When the band of the antisymmetric Hf-Cl stretch of Cl bonded to Hf (mixed with the torsion of OH bonded to Si; one mode per cell) at the reacting site after the step O-H* + HfCl4 → O-HfCl3* + HCl on amorphous SiO2 with a surface OH density of 4.1 nm⁻² (1.5 nm² cell) is calculated with r2SCAN+rVV10 (remark: such values missed their lab check in r2SCAN+rVV10; one small patch, and a learned potential made the glass; the product may have lower forms; less sure, as it couples to atoms that were held), the harmonic vibrational frequency is 329 cm^-1.
When the band of the Si-H stretch of SiH3 bonded to Si (3 modes per cell) at the reacting site after the step SiH4(g) → SiH3* + H* (at two bonded surface atoms (bare Si and bare Si)) on H/Si(110) (H-capped everywhere but the reacting site) (1.3 nm² cell) is calculated with rev-vdW-DF2 (remark: the product may have lower forms), the harmonic vibrational frequency (intensity-weighted average) is 2150 cm^-1.
When the band of the Si-N stretch of NH2 bonded to Si (mixed with the motion of the slab's own bonds; one mode per cell) at the reacting site before the step N-H* + SiMe3Cl → N-SiMe2Cl* + CH4 on β-Si3N4(0001) with 6.0 NH2 and 6.0 NH per nm² (1.5 nm² cell) is calculated with HSE06-D3(BJ) (remark: such values missed their lab check in r2SCAN+rVV10), the harmonic vibrational frequency is 851 cm^-1.
We ran RPBE at r2SCAN's lattice on C on Al's site next to a vacancy of Al in alpha-Al2O3 [R-3c] (charge -2, C3 symmetry, local vibrational mode: the 2nd highest of 2, mostly of atoms other than the defect's C) (remark: its lab check passed, but had no case like this) and found that its harmonic frequency is 1072 cm^-1.